Calculated properties

Formula, Case, Method, Result
gaseous B(SH), name: (sulfanyl)boron, ωB97X-D3(BJ), B–S distance 1.803 Å
gaseous B(SH)2, name: bis(sulfanyl)boron, ωB97X-D3(BJ), distance from central B to ligand S 1.767 Å; bond angle ∠(S–B–S) 127 °
gaseous B(SH)2⁻, "singlet, anion of: bis(sulfanyl)boron", ωB97X-D3(BJ), distance from central B to ligand S 1.805 Å; bond angle ∠(S–B–S) 114 °